First-principles data

We ran r2SCAN ΔSCF on r2SCAN+rVV10 geometries on a surface O atom (bonded to H and Zn, and to Al of the adsorbate; donating an H bond to O; 0.6 Å above the adsorbate-free surface's top heavy atom; one of 2 alike) beside reacted AlMe2Cl (split into C2H6Al (on O) and Cl (on Zn)) on hydroxylated wurtzite ZnO(0001), with 5.6 bridging OH per nm² (coverage 0.92 per nm²) (remark: its lab check passed, but had no case like this; the slab has an unscreened polarization field; other products may be lower) and found that its final-state (screening) contribution to the O 1s binding energy shift from the substrate line is 1.39 eV.